Simulation summary

[HSE06 on r2SCAN+rVV10 geometries] unsupported (110) nanosheet comprising 6 cationic layers of t-ZrO2 (P42/nmc), indexed in a 3.6 × 3.6 × 5.2 Å basis, double-sided HCl adsorption, 2 per side per 26 Å² cell (remark: not checked against measurements): parent bulk phase energy with the monoclinic (P21/c) bulk set to zero = 95.3 meV per cation